formula	case	method	remark	result
2H-WSe2 (P63/mmc) substitutionally doped with fluorine to 6.7×10²⁰ cm⁻³ (2.08% of the selenium sites)	bulk layered crystal, periodic array of neutral dopants, at the undoped r2SCAN+rVV10 lattice, site symmetry m, no spin-orbit coupling	LAK on r2SCAN+rVV10 geometries	not checked against measurements; another form is close in energy, and other methods may prefer it	energy of the conduction-band valley on the K→H line at 0.25 of its length relative to the CB minimum, undoped host 0.263 eV; Δ(E_valley − E_CBM) on doping for the conduction valley at fraction 0.25 from K toward H -0.016 eV; depth of the K hole valley below the top of the valence band in the undoped host 0.222 eV; shift on doping of the K hole-valley depth below the valence band maximum 0.008 eV
2H-WS2 (P63/mmc) with Se on 1% of the S sites (3.7×10²⁰ cm⁻³)	bulk layered crystal, periodic array of neutral dopants, at the undoped r2SCAN+rVV10 lattice, no spin-orbit coupling	r2SCAN on r2SCAN+rVV10 geometries	not checked against measurements	energy of the conduction-band valley on the K→H line at 0.25 of its length relative to the CB minimum, undoped host 0.169 eV; Δ(E_valley − E_CBM) on doping for the conduction valley at fraction 0.25 from K toward H 0.009 eV
Sb-doped 2H-WSe2 (P63/mmc, 6.25% of Se sites substituted, 2.0×10²¹ cm⁻³)	bulk layered crystal, periodic array of neutral dopants, at the undoped r2SCAN+rVV10 lattice, no spin-orbit coupling	LAK on r2SCAN+rVV10 geometries	not checked against measurements	energy of the conduction-band valley on the K→H line at 0.25 of its length relative to the CB minimum, undoped host 0.263 eV; Δ(E_valley − E_CBM) on doping for the conduction valley at fraction 0.25 from K toward H 0.045 eV; depth of the K hole valley below the top of the valence band in the undoped host 0.223 eV